compound & space group & case & method & density of states within about 0.2 eV of the Fermi level [states/eV per atom] \\
\hline
LaRhSi2 & Cmcm & (001) surface, 4.2 Å film & rev-vdW-DF2 & 0.848 \\